According to r²SCAN, P substituting for W at the coincidence interface of tetragonal WSi2(110) with Ti-terminated TiN(111) (one solute atom per 0.71 nm², matched at 4:9 surface cells, rotated by 0.2°, TiN strained by 1.2% and 0.4%) (remark: not checked against measurements; an idealized interface, with no sites tried inside the TiN; the conductor would break within itself first) has a ΔE_seg (substitutional site in bulk WSi2 → TiN fracture surface, < 0 if bound) of -6.64 eV.